DFT results

gas-phase reaction In(CH₃)₃ + CH₃CH₂OH → In(CH₃CH₂O)(CH₃)₂ + CH₄ by PBE0-D3(BJ)//ωB97X-D3(BJ) (remark: the same calculation in ωB97M-V missed its lab check on activation energies) => activation enthalpy at 298 K relative to the separated reactants on the singlet surface 23.6 kJ mol⁻¹
reaction HfCl₄* + SiI₃* → HfCl₃* + SiClI₃* on HfSi(210) with Si termination (axis convention b < c < a) by RPBE//rev-vdW-DF2 (remark: an adsorbate has partly split; close to its periodic image, so may depend on the cell's size; the barrier may be too low, as DFT didn't follow the whole path; a much lower path may exist) => energy barrier measured from the isolated adsorbed reactants 2.00 eV
amorphous ternary oxide containing indium and zinc in a mole ratio of 1 to 1, O atom (bonded to 3 In and 1 Zn; 3.44 Å from the defect) at an O vacancy (charge +2; the missing O was bonded to 4 In; nearest metals In at 2.2 Å, In at 2.3 Å, In at 2.4 Å, In at 2.8 Å and Zn at 3.2 Å) by HSE06 on r2SCAN geometries (remark: such values missed their lab check; a learned potential made the glass; the sign means little, as η is near 1) => ¹⁷O quadrupolar coupling constant C_Q 2.26 MHz
HfC in Fm-3m, Rh migration by the vacancy mechanism, on C's site, paired with a vacancy of C by r2SCAN (remark: not checked against measurements; activation energies built on it missed their lab check) => migration barrier in all three dimensions 3.30 eV, E_saddle,max (solute hops) − E_min (solute–vacancy pair) 1.16 eV
adsorbate-free GaP(110), etch step *Ga + *PH2 + HBr(g) → *Ga-Br + PH3(g) (HBr turning PH2 into PH3; once the site has reacted with 2 HBr), 1.25 nm² cell by HSE06-D3(BJ)//r2SCAN+rVV10 (remark: not checked against measurements; a higher saddle may lie on the way; the saddle covers only a later part of the step) => ΔE‡ relative to the adsorbed state 0.83 eV, energy of the TS referenced to the separated reactants 0.23 eV
4H-SiC in P6₃mc, Cl_C–P_C complex, 4H polytype, charge -1, spin 1/2, on the hexagonal site of C and the quasi-cubic site of C, about C1 symmetry, nucleus: C with 4 Si at 1.84 to 1.89 Å, 1.84 Å from the atom with the most spin by PBEsol on HSE06 geometries (remark: probably depends on the cell's size) => ¹³C isotropic hyperfine parameter a_iso 18.8 MHz, dipolar ¹³C hyperfine coupling constant T (A∥ = a_iso + 2T) 1.44 MHz, local spin population from Voronoi analysis 0.024 electrons
single I-for-Ti substitution 5.1 Å under the mixed Si–Ti termination of TiSi(210), axes b < c < a by RPBE on rescaled rev-vdW-DF2 geometries (remark: the same calculation in rev-vdW-DF2 missed its lab check on pure metals) => reaction energy for substituting I for Ti, consuming HI(g) and yielding ½ H₂(g) and Ti(s) 6.74 eV
IrO2 in P42/mnm, S migration by the interstitial mechanism, at rest S takes a site of O and pushes that atom out, in the slowest direction, within the (001) plane by PBEsol + harmonic transition-state theory on rescaled r2SCAN geometries and vibrations (remark: not checked against measurements; most of the impurity would be trapped at vacancies, so a measured diffusivity would be lower) => common logarithm of the diffusion constant in m² s⁻¹ at 100 °C -36.5, common logarithm of the diffusion constant in m² s⁻¹ at 400 °C -22.9, common logarithm of the diffusion constant in m² s⁻¹ at 800 °C -16.5, Arrhenius activation energy E_a of diffusion at 400 °C 2.27 eV, log₁₀[D₀/(m² s⁻¹)] at 400 °C -5.9
amorphous multicomponent oxide with In, Ga and Zn cations in a mole ratio of 1:3:2, O atom (bonded to 2 Ga and 1 Zn; 3.21 Å from the defect) at an O vacancy holding one H (charge -1; as H on metal; the missing O was bonded to 2 Ga and 1 Zn; nearest metals Ga at 1.5 Å, Ga at 1.7 Å, Zn at 2.3 Å, Ga at 3.2 Å and Ga at 3.3 Å) by r2SCAN (remark: such values missed their lab check; a learned potential made the glass; metals trap two of the electrons, and in HSE06 such forms are almost never as stable as charge +1) => ¹⁷O quadrupolar coupling constant C_Q 4.55 MHz, electric-field-gradient (EFG) asymmetry η 0.43
bare anatase TiO2(101), N atom (bonded to H and 2 C, and to Ti of the surface) of intact adsorbed HNMe2, coverage 0.86 per nm² by PBEsol ΔSCF on r2SCAN+rVV10 geometries (remark: not checked against measurements) => N 1s binding energy shift referenced to N bonded to H and 2 C in gaseous HNMe2 0.48 eV
α-cristobalite SiO2(101) with 4.9 single silanols per nm², reaction O-Ni(dmamp)* + H2O → O-Ni(OH)* + Hdmamp (co-reactant's ligand exchange; following O-H* + Ni(dmamp)2 → O-Ni(dmamp)* + Hdmamp; the grafted Ni is bonded to one O and one OH of the surface; dmamp = 1-dimethylamino-2-methyl-2-propoxo), 1.63 nm² cell by RPBE//r2SCAN+rVV10 (remark: r2SCAN+rVV10 missed its lab check on barriers; a lower path may exist; a spin crossing wasn't calculated; its electronic state is in doubt; the reference surface isn't in its lowest form; the reference surface relaxed to a lower form) => apparent barrier referenced to separated reactants 0.13 eV
silicon (100) surface in the 2×1 reconstruction with one chlorine atom at each end of every dimer, etch step ClF(g) → Cl (on the site's neighbour Si and a further Si) + F (on the site's own Si), with the surface's Si-Si parted, and Si-Cl formed (the first reaction of ClF near the Si-Si dimer bond of (*Si)2(*SiCl)SiCl), 1.18 nm² cell by r2SCAN+rVV10 (remark: not checked against measurements) => adsorption energy ΔE_ads of the unreacted species (more negative = more strongly bound) -0.21 eV
erbium-doped HfO₂ in the polar Pca2_1 phase, Er on 6.25% of cation sites with compensating V_O on 1.56% of O sites, (001) film at 0% biaxial strain, one quasi-random Hf30Er2O63 cell, uniform polarization reversal through the tetragonal structure by LDA (remark: not checked against measurements; the tetragonal structure is no minimum here, so the path may pass by others) => transition-state energy for polarization switching, relative to the initial polar state 63.3 meV per formula unit, energy difference between the reversed and initial states at fixed dopant positions 14.4 meV per formula unit, spontaneous polarisation along c, taken as half the switched charge 52.0 μC/cm²
clean m-ZrO₂(1̄11), surface Zr atom (bonded to 6 O, and to Co of the adsorbate; 1.1 Å below the adsorbate-free surface's top heavy atom) beside intact adsorbed CoCp(CO)2, coverage 0.75 per nm² by HSE06 ΔSCF on r2SCAN+rVV10 geometries (remark: its lab check passed, but had no case like this; its calibration, in a metal, may not carry over; less sure, as electrons probably drifted into a level that the hole pulls down; less sure for a transition metal in a compound) => BE(Zr 3d5/2) relative to E_vac of the surface prior to adsorption (single-line experimental calibration) 186.72 eV
Si–O bond cleavage in Si(OSiH₃)₃-OSiH₃ (SiO₂ cluster model) by OH⁻ and N(CH₃)₄⁺ in aqueous solution, 3 further explicit waters, etchant at 1 mol/L, its parts already together, associative path by r2SCAN-D4/SMD//B3LYP-D4 (remark: this method missed its lab check) => ΔG of the reactant complex vs. separated reactants (25 °C) 33.0 kJ mol⁻¹, relative Gibbs energy of TS1 (Si-O formation, 25 °C, separated reactants taken as zero) 51.2 kJ mol⁻¹, Gibbs free energy of the intermediate (adduct) relative to the separated reactants at 25 °C 2.6 kJ mol⁻¹, Gibbs energy of the Si–O cleavage transition state (TS2) at 25 °C measured from the reactants at infinite separation 29.6 kJ mol⁻¹, product-complex free energy at 25 °C, referenced to the free reactants -19.2 kJ mol⁻¹
O-vacancy defect in an a-In-Zn-O film composition of In:Zn = 1:3 (atomic), mean over 11 sites with 1 In + 3 Zn around the O site by HSE06 (remark: a learned potential made the glass; not checked against measurements; the RPA puts such levels lower in energy; leaves out sites that trap nothing; some of its traps are shallow in r2SCAN, and may ionise in a larger cell) => (0/2+) thermodynamic transition level below the conduction band edge -0.52 eV